Simulation summary

[r2SCAN-D4//ωB97X-D3(BJ)] gaseous SbCl5, name: antimony pentachloride (remark: not checked against measurements): vertical ionization energy = 10.59 eV, adiabatic ionization energy = 10.50 eV, vertical electron affinity = 2.61 eV, adiabatic electron affinity = 3.76 eV, anion vertical detachment energy = 4.36 eV
[transition-state theory on rev-vdW-DF2//r2SCAN+rVV10] Cu2O(100) with a bridging OH density of 5.6 nm⁻², as a model of the native oxide on Cu, reaction Ru(EtCp)2 → C14H17Ru* + H* (by C-H scission; Ru(EtCp)2 = bis(ethylcyclopentadienyl)ruthenium) at a full inhibitor layer of acetic acid (bound by AcOH + OH* → C2H3O2* + H2O; 5.6 per nm²), 1.43 nm² periodic slab, gas held at 10 Pa (remark: not checked against measurements; a higher saddle may lie on the way; other bonds change too; with estimated vibrations): Arrhenius activation energy of the reaction from the adsorbed state (250 °C) = 2.96 eV, log10 of the rate constant of the reaction from the adsorbed state in s⁻¹ (250 °C) = -14.5, log10 of the reverse rate constant in s⁻¹ (250 °C) = 7.1, log10 of the forward rate per site in s⁻¹, ignoring the reverse reaction (250 °C) = -24.4
[HSE06 on r2SCAN geometries] low-density a-InGaZnO4 model with ρ = 5.24 g·cm⁻³, In atom (bonded to 6 O; 2.62 Å from the defect) at interstitial H (charge +1; as a hydroxyl; nearest metals In at 2.6 Å, In at 2.6 Å, In at 2.9 Å, Ga at 3.1 Å and In at 3.1 Å) (remark: such values missed their lab check, which had only other elements; a learned potential made the glass): quadrupole coupling C_Q of ¹¹⁵In = -107 MHz
[HSE06] 2H-WS2 (space group P63/mmc), Fe on W's site, with the pure elements as reservoirs (remark: a hybrid suits this metal reservoir poorly; not checked against measurements): formation energy with Fermi level in mid gap = 3.18 eV, most stable charge with Fermi level in mid gap = -1 e, formation energy with Fermi level at valence band top (charge 0) = 3.49 eV, formation energy with Fermi level at valence band top (charge -1) = 3.97 eV, formation energy with Fermi level at valence band top (charge -2) = 5.11 eV, formation energy with Fermi level at valence band top (charge -4) = 8.08 eV
[r2SCAN+rVV10] otherwise H-covered Si(111), band of the antisymmetric Si-Cl stretch of Cl bonded to Si (one mode per cell) at the reacting site after the step SiH2Cl2(g) → SiHCl2* + H* (at two neighbouring top atoms (bare Si and bare Si)), 1.2 nm² cell (remark: the product may have lower forms): mean length of the stretching bonds = 2.054 Å, Cartesian force constant between the bond's two atoms (along the bond) = 14.5 eV/Å²
[RPBE] CaCo2Si2 (space group I4/mmm) (remark: not checked against measurements): Fermi surface area summed over both spins = 19.5 Å⁻², mean Fermi velocity = 4.87 ×10⁵ m/s, density of states at the Fermi level = 0.403 states/(eV atom)
[HSE06 + Boltzmann transport with a constant mean free path] orthorhombic Cd7Sc (space group Cmcm), r²SCAN meta-GGA geometry, axes labelled b, c, a from longest to shortest (remark: not checked against measurements): transverse orbital magnetoresistance Δρ/ρ (averaged over three axes, with field times mean free path at 100 T nm) = 4.2 %, transverse orbital magnetoresistance Δρ/ρ (averaged over three axes, with field times mean free path at 1000 T nm) = 83 %, longitudinal orbital magnetoresistance Δρ/ρ (averaged over three axes, with field times mean free path at 100 T nm) = 2.3 %, longitudinal orbital magnetoresistance Δρ/ρ (averaged over three axes, with field times mean free path at 1000 T nm) = 34 %
[PBE0-D3(BJ)/SMD//B3LYP-D4] aqueous cleavage of the Si-O bond of Si(OH)3-OB(OH)3⁻ (a cluster model of borosilicate glass) by water, +3 explicit H2O, pure H2O, associative (remark: this method missed its lab check): Gibbs energy of the reactant complex relative to the separated reactants (25 °C) = -7.8 kJ/mol, Gibbs energy of the first intermediate relative to the separated reactants (adduct, 25 °C) = 69.3 kJ/mol, Gibbs energy of the second transition state relative to the separated reactants (2 H transfers, 25 °C) = 94.4 kJ/mol, Gibbs energy of the second intermediate relative to the separated reactants (adduct, 25 °C) = 48.9 kJ/mol, Gibbs energy of the third transition state relative to the separated reactants (Si-O breaks, 25 °C) = 52.1 kJ/mol, Gibbs energy of the product complex relative to the separated reactants (25 °C) = -1.4 kJ/mol
[r2SCAN with HSE06 band edges] wurtzite AlN, point defect Ar(i) (remark: the carriers may be the host's own; a lower state may be missing; not converged with the cell's size; such peaks were too low in GaN): emission peak if radiative (electron capture at charge +1) = 2.73 eV
[r2SCAN+rVV10] vitreous Hf2Si2O5N2, reaction Si-O + HF → Si-F + H-O of one molecule with one Si-O bond, at one 1.6 Å bond picked for a low transition state, with the attacked Si bonded to 3 O and 1 N, and the leaving O to 1 Si and 1 Hf at an angle of 137° to the bond, at the transition state (remark: a learned potential made the glass; other bonds change too; the highest of 2 saddles; the attacked bond doesn't fully break): Bader charge of the attacked Si = 3.18 e, Bader charge of the leaving O = -1.47 e, Bader charge of the molecule's F = -0.80 e, Bader charge of the transferred H = 0.68 e
[r2SCAN-D4//ωB97X-D3(BJ)] the gas-phase dissociative electron attachment e⁻ + GeH2FCl → GeHFCl + H⁻ (remark: not checked against measurements): thermochemical threshold energy at 0 K = 2.64 eV
[r2SCAN+rVV10] free-standing (011) slab of polar orthorhombic (Pca21) ZrO2 with 8 cation layers, polar axis c, with 1 × (O added as a peroxide) on each face per 38 Å² cell, faces named by its polarization as cut (remark: not checked against measurements; the film left that phase as it relaxed, and what it became depends on the search; rough): energy of a triplet state above the singlet = 3.7 eV
[RPBE//rev-vdW-DF2] tetragonal Mo5Si3 (space group I4/mcm): formation energy = -0.39 eV per atom [experiment: formation enthalpy -310.2 kJ/mol (tetragonal)]
[optB88-vdW//rev-vdW-DF2] MoF5(ads) on F-precovered Mo(110) with an F areal density of 7.1 × 10^14 cm⁻², surface cell area 1.12 nm² (remark: the same calculation in rev-vdW-DF2 missed its lab check on clean surfaces; the layer rearranges into a higher form than its reference, and a lower one may exist; it may split as it lands; an adsorbed state may be short-lived): change in adsorption energy from the clean surface (positive if weaker) = 0.76 eV
[HSE06//r2SCAN+rVV10] 4H-SiC(0001), with one H on each top Si atom, after adsorbing 12.2 O per nm², 0.98 nm² surface cell (remark: a rebuilt layer, which a real surface needn't reach; on the hexagonally stacked one of this polytype's two terraces; r2SCAN+rVV10 missed its lab check on level shifts): highest occupied level of the slab's upper half (relative to vacuum) = -4.78 eV, lowest unoccupied level of the slab's upper half (relative to vacuum) = -0.57 eV
[PBEsol on HSE06 geometries] cubic C (space group Fd-3m), As(C)-V(C) complex, charge 0, spin 1/2, about C2h symmetry, nucleus: C with 4 C at 1.53 to 1.55 Å, 2.44 Å from the atom with the most spin, mean of 4 alike: isotropic ¹³C hyperfine coupling a = 4.19 MHz, axial ¹³C hyperfine coupling b (A∥ = a + 2b) = 1.98 MHz, net spin on the atom (in its Voronoi cell) = 0.013 electrons
[harmonic transition-state theory on r2SCAN+rVV10//rev-vdW-DF2] the reaction SiClI3* → SiI3* + Cl* on Si-terminated C49-TiSi2(021) (axes a < c < b) (remark: the same calculation in rev-vdW-DF2 missed its lab check on barriers; the surface itself rearranges; an adsorbate has partly split; the path may rise further; only an estimate, as no saddle converged; further bonds break past the saddle): log10 of the backward rate constant in s⁻¹ (300 °C, per site at unit coverages) = -2.8
[ωB97X-D3(BJ)] gas-phase reaction HfI4 + HOSiH2OSiH2OH → Hf(OSiH2OSiH2OH)I3 + HI, path: proton relay through the neighboring OH; second reactant: a molecular model of a pair of neighbouring silanols; surface modeled: silica: transition-state entropy at 298 K and 1 bar (relative to the separated reactants, singlet path, step 1 of 2) = -198.9 J/(mol K), zero-point contribution to the transition-state enthalpy (relative to the separated reactants, singlet path, step 1 of 2) = 1.3 kJ/mol
[HSE06] (001) silicon with a Si4O5N2 overlayer, Si dangling bond (backed by three Si, a model of the Pb1 centre) near the interface, 1.0 Å into the Si from interface 2, total charge -1, reaction: Si-H + H in a bond of the channel → bare Si + H2 (remark: one path at one site in one model; the bonds that change differ from those named; this method missed its lab check): forward barrier = 1.41 eV, reverse barrier = 0.52 eV, reaction energy (final less initial state) = 0.90 eV
[r2SCAN+rVV10 on rescaled PBEsol geometries] NiSi2, non-close-packed step running along [11-2] on the (111) surface, fluorite structure, unreconstructed, terrace ending in a whole Si-Ni-Si layer, one layer high, from the vicinal (021) surface with terraces 3.8 Å wide, second lowest-energy edge termination in PBEsol at midway chemical potentials, whose least coordinated atom is Ni with 4 neighbours, with 1 fewer Si atom per period than the crystal and its terraces would have (remark: rough, as it depends on the slab's thickness; such dipoles came out smaller than the few measured ones): step dipole moment per period (positive if it lowers the work function) = 0.119 D
[HSE06-D3//r2SCAN+rVV10] CO2(ads) on surface-fluorinated monoclinic-phase HfO2(-111) with 18.3 F per 100 Å², 0.76 intact molecules per nm² (remark: not checked against measurements; the surface is metastable, as it has a lower form): adsorption energy (negative if bound) = -0.30 eV
[r2SCAN+rVV10 on rescaled rev-vdW-DF2 geometries] Zn in place of one Cu atom in the top plane of the Cu(111) surface (remark: the same calculation in rev-vdW-DF2 missed its lab check on pure metals): substitution energy (Zn taken from solid Zn, Cu returned to solid Cu) = -0.50 eV, segregation energy (from the like site 4.1 Å deep, negative if this site is favored) = -0.26 eV
[r2SCAN+rVV10] organosilicate glass (SiCOH) with CH3/Si = 2/3 (Si27C18O45H54 model), reaction Si-CH3 + CH3OH → Si-OCH3 + CH4 of one molecule with one Si-CH3 bond, before the molecule arrives at one representative 1.85 Å Si–C bond, attacked Si coordinated by 3 O and 1 C, leaving C by 3 H and 1 Si at 111°, 111° and 111° to that bond (remark: the glass is a bond-switching model): Bader charge of the attacked Si = 3.16 e, Bader charge of the leaving C = -0.72 e
[CCSD(T)//PBE0-D3(BJ)] the gas-phase reaction ZrCp(NMe2)3 + HF → ZrF(NMe2)3 + CpH (remark: not checked against measurements): reaction enthalpy at 298 K = -23.4 kJ/mol